{"compound": "bare W(110) slab", "system": "H2 adsorbed on a full inhibitor layer of butyl(dimethylamino)dimethylsilane (bound by SiMe2(nBu)(NMe2) → SiC8H20N* + ½ H2; 2.0 per nm²), surface cell area 1.48 nm², p = 10 Pa", "method": "transition-state theory on r2SCAN+rVV10", "remark": "this method missed its lab check on layers' densities and losses", "log10(equilibrium coverage) of the molecularly adsorbed species at 250 °C, as a fraction of sites and with reactions neglected": -6.2}
{"compound": "amorphous HfO2 with 6.7×10¹⁴ OH/cm²", "system": "reaction HfCl4 → HfCl3* + Cl* at a full inhibitor layer of imidazole (bound by imidazole + OH* → C3H3N2* + H2O; 3.3 per nm²), 1.19 nm² supercell", "method": "rev-vdW-DF2//r2SCAN+rVV10", "remark": "not checked against measurements; from a constrained structure, not a true saddle; one patch of a glass that a learned potential made", "E_TS relative to the separated reactants [eV]": -1.16, "activation energy E_a referenced to the adsorbed state [eV]": 0.76, "ΔE_TS = E_TS(with inhibitor) − E_TS(without inhibitor), best site on each surface [eV]": 0.61}
{"compound": "bare TiN(100) surface", "system": "reaction [C3H4F3S]* + MoCl5 → Cl* + [C3H4F3S]MoCl4 at a full inhibitor layer of CF3C2H4SH (bound by CF3C2H4SH → C3H4SF3* + ½ H2; 5.6 per nm²), surface cell area 1.78 nm², p = 10 Pa", "method": "transition-state theory on r2SCAN+rVV10", "remark": "not checked against measurements; from a constrained structure, not a true saddle; the final products' energy is unknown; the top may be a constrained point on the way into the layer; with estimated vibrations", "log₁₀ of the net reaction rate per surface site (s⁻¹) at 250 °C, side reactions ignored": -31.3, "log₁₀ of the net reaction rate per surface site (s⁻¹) at 400 °C, side reactions ignored": -24.8, "log₁₀ of the net reaction rate per surface site (s⁻¹) at 550 °C, side reactions ignored": -20.7}
{"compound": "SiO2(101) (α-cristobalite, 4.9 Si-H/nm²)", "system": "reaction Mo(PhEt)2 → Mo(PhEt)* + PhEt (Mo(PhEt)2 = bis(ethylbenzene)molybdenum), 1.63 nm² supercell", "method": "optB88-vdW//r2SCAN+rVV10", "remark": "not checked against measurements", "reaction energy from the separated reactants to the separated products [eV]": 1.50}
{"compound": "bare Ru(0001) slab", "system": "bis(ethylcyclopentadienyl)ruthenium adsorbed on a full inhibitor layer of benzenethiol (bound by PhSH → C6H5S* + ½ H2; 1.9 per nm²), 1.57 nm² supercell", "method": "transition-state theory on r2SCAN+rVV10", "remark": "not checked against measurements; with estimated vibrations", "Arrhenius activation energy of molecular desorption at 250 °C [eV]": 0.69, "log10 of the attempt frequency for molecular desorption in s⁻¹ at 250 °C": 18.2, "log10[k_des,mol (s⁻¹)] at 150 °C": 10.0, "log10[k_des,mol (s⁻¹)] at 250 °C": 11.6, "log10[k_des,mol (s⁻¹)] at 350 °C": 12.6}